{"formula": "adsorbed SiH3SiH2SiH2 on Si-terminated Mo3Si(110) carrying 14.8 pre-adsorbed F per nm²", "case": "simulation cell of 1.35 nm² in the surface plane", "xc": "rev-vdW-DF2", "remark": "the surface itself rearranges; the layer rearranges into a lower form than its reference; the layer has a lower arrangement that the search missed; may include a further rebuilding of the surface", "net Bader charge of the adsorbate [e]": 0.10, "adsorption-induced work function change [eV]": -0.61, "upper end of the adsorbate's harmonic vibrational spectrum [cm^-1]": 2195}